Calculated properties

r2SCAN run on La₃Pt₄In₄ (Pbam) finished: E_form = -0.95 eV per atom
r2SCAN run on ErNi₄As₂ (P4₂/mnm) finished: E_form = -0.66 eV per atom
PBE run on LiMgSn (P-6m2) finished: E_form = -0.21 eV per atom
r2SCANh run on Tl₃Bi₂O₄Br₃ (P4/mmm) finished: E_form = -1.07 eV per atom